r2SCAN+D4 gives a neutral In vacancy (site 4 of 6) in In6AlAs2Sb5 (space group Cm) (42-atom cell) (remark: doubtful: the moment doesn't fit the electron count, so bands are partly filled on this k-mesh) a total magnetization of the cell of 1.115 Bohr magnetons and a largest local spin magnetic moment μ_spin of 0.318 Bohr magnetons.

TASK gives the (010) surface of Sc2WBiO8 (space group No. 65) (10.3 Å film) a mean density of states in a window of roughly ±0.2 eV centred on EF of 0.114 states/eV per atom.

BEEF-vdW predicts that a selenium-for-bromine substitution (Se_Br) (site 1 of 2) in Sc7CoBr12 (space group No. 148) (8.33% Se) has a total magnetization of the cell of 1.001 Bohr magnetons and a largest local spin magnetic moment μ_spin of 0.144 Bohr magnetons.

MGGAC predicts that V3Mo2Ru (space group P4/mmm) has a calculated E_gap of 0.0 eV.

HSE predicts that Sc2Rh4ZnSn (space group No. 166) has a mean density of states in a window of roughly ±0.4 eV centred on EF of 0.187 states/eV per atom.

r²SCAN gives a neutral phosphorus-on-platinum antisite (P_Pt) in SrLaPt2P2 (space group No. 194) (36-atom cell, from the pure elements) an E_f of 1.5 eV.

HSE gives PtCo3Al4 (space group No. 229) a mean density of states in a window of roughly ±0.4 eV centred on EF of 0.229 states/eV per atom, an electron spin polarization in an energy window around EF of -1.24 % and a largest local spin magnetic moment μ_spin of 1.348 Bohr magnetons.

PET-OMat-S (machine-learned potential) gives Au3Cu3Ga (space group No. 176) (remark: without LO-TO splitting) a highest-frequency Γ mode without LO–TO splitting of 179 cm⁻¹.

r²SCAN gives Sr substituting for Np in NpSi3 (space group P4/mmm) (1 in 8) (remark: doubtful) a total magnetization of the cell of 3.224 Bohr magnetons.

r2SCAN+rVV10 gives the neutral oxygen vacancy (V_O) (site 2 of 2) in La2RuIrP2O2 (space group No. 115) (32-atom cell) a mean density of states in a window of roughly ±0.4 eV centred on EF of 0.253 states/eV per atom.

GGA-PBEsol predicts that the (100) surface of TiCo3 (space group No. 139) (7.1 Å film) has an average nearest-neighbor distance ⟨dNN⟩ of 2.409 Å, a film thickness measured between the outermost atomic centers of 5.343 Å and a shortest nearest-neighbor distance of 2.388 Å.

WC gives the (100) surface of PbO2 (space group Pnma) (4.1 Å film) an ionisation energy of 7.2 eV.

PBEsol+DMFT predicts that the neutral nickel vacancy (V_Ni) in Ba2NiAuAs2 (space group No. 187) (24-atom cell) has a largest lasting magnetic moment of any d shell in the paramagnetic regime of 0.167 Bohr magnetons and a largest instantaneous d-shell magnetic moment of 0.961 Bohr magnetons.

GGA-PBEsol predicts that the (100) surface of TiIr2 (space group No. 65) (3.8 Å film) has a vacuum work function of 4.7 eV.

MACE-MPA-0 (machine-learned potential) gives Pb3SnS4 (space group No. 12) an E_form of -0.5 eV per atom.

r2SCAN+rVV10 predicts that CaMn2SnO6 (space group No. 146) has a largest local spin magnetic moment μ_spin of 4.068 Bohr magnetons.